## NbTi₃Si₄ [Pm, No. 6]
GGA-PBEsol results
density of states within about 0.2 eV of the Fermi level: 0.481 states/eV per atom

## TiMo [Cmmm, No. 65], shear strain of +1.2% between the [100] and [010] directions
AM05 results
density of states within about 0.2 eV of the Fermi level: 1.163 states/eV per atom
mean Fermi velocity: 4.560 10⁵ m/s
energy relative to the unstrained cell: 0.345 meV/atom
shear stress: 0.631 GPa

## TiMoN₂ [P6̄m2, No. 187], (101̄0) in-plane biaxial strain of -3%
GGA-PBEsol results
density of states within about 0.2 eV of the Fermi level: 0.381 states/eV per atom
mean Fermi velocity: 2.359 10⁵ m/s
energy relative to the unstrained cell: 43.88 meV/atom
mean in-plane stress, positive in tension: -24.49 GPa

## LaIn₃Si₂ [P6/mmm, No. 191]
r²SCAN results
density of states within about 0.2 eV of the Fermi level: 0.538 states/eV per atom

## Pt3Zn3SnSb [Pmm2]
LDA results
density of states within about 0.2 eV of the Fermi level: 0.296 states/eV per atom

## ZrVCSi [R3m, No. 160], at the lattice parameters of ZrTaCSi
GGA-PBEsol results
density of states within about 0.2 eV of the Fermi level: 0.731 states/eV per atom
mean Fermi velocity: 2.796 10⁵ m/s
spin polarisation near the Fermi level: -4.93 %
largest spin moment on one atom: 0.321 μB

## PdAuSn₈ [C222, No. 21], (100) in-plane biaxial strain of -1.5%
WC results
remark: doubtful
density of states within about 0.2 eV of the Fermi level: 0.420 states/eV per atom

## GaAlNSb [Pmm2, No. 25]
PBE+D3(BJ) results
density of states within about 0.2 eV of the Fermi level: 0.306 states/eV per atom
mean Fermi velocity: 7.699 10⁵ m/s